Computed values

Within GGA-PBE, Al1 Hf2 O8 V1 in I-4 is found to have a formation energy of -3.04 eV/atom.

In2Co3Ni3C2 in P-4m2 was studied in LDA (remark: doubtful: it includes the strain energy of another functional's geometry), where its formation energy equals -0.05 eV/atom.